Q: What does r²SCAN+rVV10 give for a neutral Ag vacancy in AgZn2InTe4 [I-42m] (Ag-rich)?
A: The formation energy is 0.59 eV.

Q: What does r²SCAN give for a neutral cobalt-site vacancy in Heusler AlZrCo$_2$ (Co-rich)?
A: The formation energy is 0.90 eV.

Q: What does r²SCAN give for a neutral ruthenium-site vacancy in orthorhombic Ir$_3$RuO$_8$ [Immm, No. 71] (Ru-rich)?
A: The formation energy is 4.76 eV.

Q: What does r²SCAN give for a neutral platinum-site vacancy in tetragonal In$_2$Pt$_9$Ta [P4/mmm, No. 123] (site 2e at 0 0.5 0.5, Pt-rich)?
A: The formation energy is 1.04 eV.

Task: estimate the r²SCAN+rVV10 result for a neutral zinc-site vacancy in tetragonal Bi$_4$ZnMgCa$_2$ [I$\bar{4}$m2, No. 119] (Zn-rich).
Answer: formation energy 0.47 eV

Task: estimate the r²SCAN result for a neutral aluminum-site vacancy in monoclinic Al$_9$Ir$_2$ [P2$_1$/c, No. 14] (site 2a at 0 0 0, Al-rich).
Answer: formation energy 1.46 eV

Q: What does r²SCAN give for a neutral W vacancy in W5Ge3 [I4/mcm] (site 4b at 0 0.5 0.25, W-rich)?
A: The formation energy is -0.49 eV.

Q: What does r²SCAN give for a neutral selenium-site vacancy in cubic Y$_4$AsSe$_3$ [Pm$\bar{3}$m, No. 221] (Se-rich)?
A: The formation energy is 4.35 eV.

Q: What does r²SCAN give for a neutral sulfur-site vacancy in monoclinic Ga$_2$S$_3$ (site 4a at 0.2 0.09 0.63, S-rich)?
A: The formation energy is 1.66 eV.

Q: What does r²SCAN give for a neutral single vacancy in face-centered tetragonal In (In-rich)?
A: The formation energy is 0.12 eV.
In the lab, In (I4/mmm) shows a vacancy formation energy of 0.46 eV (positron lifetime).

Task: estimate the r²SCAN result for a neutral tantalum-site vacancy in orthorhombic TaScO$_4$ [Pnc2, No. 30] (Ta-rich).
Answer: formation energy 16.28 eV

Task: estimate the r²SCAN result for a neutral yttrium-site vacancy in tetragonal CuYSb$_2$ [P4/nmm, No. 129] (Y-rich).
Answer: formation energy 3.86 eV

Task: estimate the r²SCAN result for a neutral tellurium-site vacancy in cubic FeTe$_2$ [Pa$\bar{3}$, No. 205] (Te-rich).
Answer: formation energy 1.42 eV

Task: estimate the r²SCAN result for a neutral iridium-site vacancy in orthorhombic IrGe [Pnma, No. 62] (Ir-rich).
Answer: formation energy 0.71 eV

Task: estimate the r²SCAN result for a neutral scandium-site vacancy in hexagonal Ir$_3$ScB$_4$ [P6$_3$/m, No. 176] (Sc-rich).
Answer: formation energy 4.10 eV

Task: estimate the r²SCAN result for a neutral zinc-site vacancy in cubic Zn$_4$B$_6$O$_{12}$Se [I$\bar{4}$3m, No. 217] (Zn-rich).
Answer: formation energy 6.24 eV

Q: What does r²SCAN give for a neutral iridium-site vacancy in thiospinel Ir$_2$CuS$_4$ [Fd$\bar{3}$m, No. 227] (Ir-rich)?
A: The formation energy is 2.59 eV.

Q: What does r²SCAN give for a neutral Si vacancy in TaRuSi [Ima2] (site 4b at 0.25 0.03 0.58, Si-rich)?
A: The formation energy is 2.19 eV.

Q: What does r²SCAN give for a neutral titanium-site vacancy in r-Al$_2$Ti (Ti-rich)?
A: The formation energy is 2.24 eV.

Task: estimate the r²SCAN result for a neutral O vacancy in CaCuP2O7 [P21/c] (site 4e at 0.5 0.65 0.15, O-rich).
Answer: formation energy 3.92 eV

Task: estimate the r²SCAN result for a neutral oxygen-site vacancy in monoclinic LaBa$_2$SbO$_6$ [C2/m, No. 12] (site 8j at 0.03 0.27 0.3, O-rich).
Answer: formation energy 4.67 eV

Task: estimate the r²SCAN result for a neutral germanium-site vacancy in orthorhombic Ru$_4$Ti$_3$Ge [Pmmm, No. 47] (Ge-rich).
Answer: formation energy 3.03 eV

Q: What does r²SCAN give for a neutral platinum-site vacancy in B19 PtV (Pt-rich)?
A: The formation energy is 3.47 eV.

Task: estimate the r²SCAN result for a neutral zinc-site vacancy in monoclinic Ta$_2$Zn$_3$O$_8$ [C2/c, No. 15] (site 4e at 0 0.24 0.25, Zn-rich).
Answer: formation energy 6.67 eV